Hf2ZrN (space group Cmmm) | GGA-PBEsol | density of states within about 0.4 eV of the Fermi level: 0.527 states/eV per atom
AlY(1 1 0) (space group Pm-3m), thickness t = 10.1 Å | GGA-PBEsol | surface energy: 1.22 J/m2
MgSc₂VO₆ (space group P1), neutral interstitial vanadium, calculated in a cell of 30 atoms | r²SCAN | net spin moment of the cell: 6 μB | largest spin moment on one atom: 1.550 μB
Ta₂WS₅Se (space group Cm), two-dimensional crystal, 2-layer | r2SCAN+D3(BJ) | mean distance to the nearest neighbour: 2.439 Å | height between the outermost atoms: 9.424 Å | mean spacing of the layers: 6.161 Å